bare (0001) face of ruthenium, reaction [C6H15O3Si]* + Ru(chd)(CO)3 → [C6H15O3Si]Ru(chd)(CO)2* + CO (Ru(chd)(CO)3 = tricarbonyl(1,3-cyclohexadiene)ruthenium) at a full inhibitor layer of trimethoxy(propyl)silane (bound by Si(nPr)(OMe)3 → SiC6H15O3* + ½ H2; 1.9 per nm²), surface cell area 1.57 nm²; r2SCAN+rVV10; Ru–O distance between the reacting atoms in the transition state: 2.88 Å; Ru–C distance between the reacting atoms in the transition state: 3.29 Å
model SiOCH: methylated a-SiO2, 2.8 Si-CH3 nm⁻², 1.4 OH nm⁻², reaction Ru(tmm)(CO)3 → Ru(tmm)(CO)2* + CO (Ru(tmm)(CO)3 = tricarbonyl(trimethylenemethane)ruthenium) at a full inhibitor layer of 1,3-dimethylimidazol-2-ylidene (bound by IMe + H* → C5H9N2*; 0.7 per nm²), surface cell area 1.45 nm²; r2SCAN+rVV10 (remark: an unconfirmed saddle; one patch of a glass that a learned potential made; the slab may have a lower form); Ru–O distance between the reacting atoms in the transition state: 2.75 Å; Ru–C distance between the reacting atoms in the transition state: 2.67 Å